* BiSbO4 [Cmmm]: CHGNet 0.3.0 (machine-learned potential) arithmetic mean of the Voigt and Reuss shear moduli 36.26 GPa, Young's modulus E in the Hill approximation 99.59 GPa, VRH Poisson's ratio 0.373, longitudinal acoustic velocity (polycrystalline average) 4.910 km s⁻¹, speed of sound (shear waves, polycrystal) 2.209 km s⁻¹, Debye temperature Θ_D from the average sound velocity 302.8 K
* trigonal Y3PBi2 [No. 164]: SevenNet-0 (machine-learned potential) arithmetic mean of the Voigt and Reuss shear moduli 23.97 GPa, Young's modulus E in the Hill approximation 63.96 GPa, C11 86.21 GPa, C12 39.34 GPa, C13 59.40 GPa, C33 105.7 GPa
* rhombohedral Zr4C2SO [No. 166]: SevenNet-l3i5 (machine-learned potential) arithmetic mean of the Voigt and Reuss shear moduli 74.80 GPa, Young's modulus E in the Hill approximation 199.1 GPa, C11 310.6 GPa, C12 147.8 GPa, C13 144.2 GPa, C33 275.1 GPa
* tetragonal TaPd2Cu [No. 139]: PET-OMat-S (machine-learned potential) arithmetic mean of the Voigt and Reuss shear moduli 76.06 GPa, Young's modulus E in the Hill approximation 204.0 GPa, C11 257.8 GPa, C12 204.6 GPa, C13 168.7 GPa, C33 326.9 GPa
* rhombohedral CdSe [No. 166]: rev-vdW-DF2 arithmetic mean of the Voigt and Reuss shear moduli 12.36 GPa, Young's modulus E in the Hill approximation 31.99 GPa, C11 65.94 GPa, C12 31.51 GPa, C13 11.21 GPa [experiment: CdSe (P63mc): shear modulus 15.3 GPa, Young's modulus 50 GPa]
* tetragonal LiZrNiIn [No. 129]: MACE-MPA-0 (machine-learned potential) arithmetic mean of the Voigt and Reuss shear moduli 36.68 GPa, Young's modulus E in the Hill approximation 94.36 GPa, C11 134.6 GPa, C12 22.84 GPa, C13 56.51 GPa, C33 124.5 GPa
* TaRhCo4 [F-43m]: DFT-r2SCAN (remark: doubtful) arithmetic mean of the Voigt and Reuss shear moduli 84.32 GPa, Young's modulus E in the Hill approximation 225.7 GPa, C11 339.6 GPa, C12 179.1 GPa, C44 87.16 GPa, VRH Poisson's ratio 0.338
* tetragonal Mn4Fe2PbSi [No. 115]: SevenNet-l3i5 (machine-learned potential) (remark: doubtful: it relaxed to a cell whose proportions differ from the given one's by over 8%) arithmetic mean of the Voigt and Reuss shear moduli 53.63 GPa, Young's modulus E in the Hill approximation 144.0 GPa, C11 224.5 GPa, C12 114.9 GPa, C13 129.8 GPa, C33 176.5 GPa